Simulation summary

## ZrIr2Zn [P4/mmm]
r2SCAN results
absorption cross section per unit volume of a small sphere in water from 400 to 700 nm: 8.2 μm²/μm³
absorption cross section per unit volume of a small sphere in water from 700 to 1350 nm: 3.0 μm²/μm³

## Ba3Pt2Ag3 [Cmcm]
r2SCAN results
absorption cross section per unit volume of a small sphere in water from 400 to 700 nm: 21 μm²/μm³
absorption cross section per unit volume of a small sphere in water from 700 to 1350 nm: 8.5 μm²/μm³

## Ga7Au2Ca3 [R-3m, no. 166]
r2SCAN results
absorption cross section per unit volume of a small sphere in water from 400 to 700 nm: 16 μm²/μm³
absorption cross section per unit volume of a small sphere in water from 700 to 1350 nm: 3.8 μm²/μm³

## AuPd5Sc2 [Pbam, no. 55]
r2SCAN results
absorption cross section per unit volume of a small sphere in water from 400 to 700 nm: 8.1 μm²/μm³
absorption cross section per unit volume of a small sphere in water from 700 to 1350 nm: 1.9 μm²/μm³

## Sc2MnPtC [P4/mmm]
r2SCAN results
absorption cross section per unit volume of a small sphere in water from 400 to 700 nm: 19 μm²/μm³
absorption cross section per unit volume of a small sphere in water from 700 to 1350 nm: 7.8 μm²/μm³

## LaSb2P [Pm, no. 6]
r²SCAN+rVV10 results
absorption cross section per unit volume of a small sphere in water from 400 to 700 nm: 14 μm²/μm³
absorption cross section per unit volume of a small sphere in water from 700 to 1350 nm: 3.0 μm²/μm³

## Zr4CoPd [P4/mcc]
r2SCAN results
absorption cross section per unit volume of a small sphere in water from 400 to 700 nm: 15 μm²/μm³
absorption cross section per unit volume of a small sphere in water from 700 to 1350 nm: 3.8 μm²/μm³

## CuEuAs [P63/mmc, no. 194]
r2SCAN results
absorption cross section per unit volume of a small sphere in water from 400 to 700 nm: 11 μm²/μm³
absorption cross section per unit volume of a small sphere in water from 700 to 1350 nm: 3.4 μm²/μm³

## Ir2Mg4La [P42/mnm, no. 136]
r2SCAN results
absorption cross section per unit volume of a small sphere in water from 400 to 700 nm: 16 μm²/μm³
absorption cross section per unit volume of a small sphere in water from 700 to 1350 nm: 4.6 μm²/μm³

## Pt4IrMg5 [P4/mmm, no. 123]
r2SCAN results
absorption cross section per unit volume of a small sphere in water from 400 to 700 nm: 21 μm²/μm³
absorption cross section per unit volume of a small sphere in water from 700 to 1350 nm: 3.6 μm²/μm³

## HfNi2Al5 [I4/mmm]
r2SCAN results
absorption cross section per unit volume of a small sphere in water from 400 to 700 nm: 12 μm²/μm³
absorption cross section per unit volume of a small sphere in water from 700 to 1350 nm: 5.0 μm²/μm³

## Ta2InB [P63/mmc]
r2SCAN results
absorption cross section per unit volume of a small sphere in water from 400 to 700 nm: 11 μm²/μm³
absorption cross section per unit volume of a small sphere in water from 700 to 1350 nm: 5.1 μm²/μm³

## PdCaSb [Pnma, no. 62]
r2SCAN results
absorption cross section per unit volume of a small sphere in water from 400 to 700 nm: 13 μm²/μm³
absorption cross section per unit volume of a small sphere in water from 700 to 1350 nm: 15 μm²/μm³

## InZn5Rh6 [Immm, no. 71]
r2SCAN results
absorption cross section per unit volume of a small sphere in water from 400 to 700 nm: 19 μm²/μm³
absorption cross section per unit volume of a small sphere in water from 700 to 1350 nm: 8.1 μm²/μm³

## FeY [R-3m, no. 166]
r²SCAN+rVV10 results
absorption cross section per unit volume of a small sphere in water from 400 to 700 nm: 15 μm²/μm³
absorption cross section per unit volume of a small sphere in water from 700 to 1350 nm: 6.4 μm²/μm³

## Y2CuGa [Fm-3m]
r2SCAN results
absorption cross section per unit volume of a small sphere in water from 400 to 700 nm: 16 μm²/μm³
absorption cross section per unit volume of a small sphere in water from 700 to 1350 nm: 6.2 μm²/μm³

## Ir4LaGe6 [I-42m, no. 121]
r2SCAN results
absorption cross section per unit volume of a small sphere in water from 400 to 700 nm: 7.6 μm²/μm³
absorption cross section per unit volume of a small sphere in water from 700 to 1350 nm: 4.3 μm²/μm³

## Pd9Ge2Bi [P4/mmm, no. 123]
r2SCAN results
absorption cross section per unit volume of a small sphere in water from 400 to 700 nm: 11 μm²/μm³
absorption cross section per unit volume of a small sphere in water from 700 to 1350 nm: 2.4 μm²/μm³

## PtLa5Te4 [I4/mmm, no. 139]
r²SCAN+rVV10 results
absorption cross section per unit volume of a small sphere in water from 400 to 700 nm: 11 μm²/μm³
absorption cross section per unit volume of a small sphere in water from 700 to 1350 nm: 18 μm²/μm³

## SrY4In5 [P4/mmm]
r2SCAN results
absorption cross section per unit volume of a small sphere in water from 400 to 700 nm: 16 μm²/μm³
absorption cross section per unit volume of a small sphere in water from 700 to 1350 nm: 4.5 μm²/μm³

## GaAu8Y2 [Immm, no. 71]
r2SCAN results
absorption cross section per unit volume of a small sphere in water from 400 to 700 nm: 22 μm²/μm³
absorption cross section per unit volume of a small sphere in water from 700 to 1350 nm: 4.3 μm²/μm³

## Sc3CSb [Pm-3m, no. 221]
r2SCAN results
absorption cross section per unit volume of a small sphere in water from 400 to 700 nm: 16 μm²/μm³
absorption cross section per unit volume of a small sphere in water from 700 to 1350 nm: 8.7 μm²/μm³

## Ag2MgCa2 [P4/mbm, no. 127]
r2SCAN results
absorption cross section per unit volume of a small sphere in water from 400 to 700 nm: 39 μm²/μm³
absorption cross section per unit volume of a small sphere in water from 700 to 1350 nm: 3.1 μm²/μm³

## Pd5LaP2 [Immm, no. 71]
r2SCAN results
absorption cross section per unit volume of a small sphere in water from 400 to 700 nm: 19 μm²/μm³
absorption cross section per unit volume of a small sphere in water from 700 to 1350 nm: 7.2 μm²/μm³